First-principles data

With r2SCAN+rVV10, we obtain for Hg2GeSe (#31) a Ge–Se nearest-neighbor distance of 2.55 angstrom, a Hg–Ge nearest-neighbor distance of 2.86 angstrom and a NN Hg–Hg separation of 2.94 angstrom.